Simulation summary

| Compound | Symmetry | Method | Volume [Å³ per atom] |
|---|---|---|---|
| In2GaSbAs2 | P3m1 | PBE | 29.6 |
| MgZnO2 | #123 | PBEsol | 9.6 |